r²SCAN predicts that MgPd₃Sb₂ (magnesium palladium antimonide) in C2/m has a Pd 4d partial density of states at the Fermi level per eV per Pd atom of 0.25, a Sb 5s partial density of states at the Fermi level per eV per Sb atom of 0.092 and a Sb 5p partial density of states at the Fermi level per eV per Sb atom of 0.47.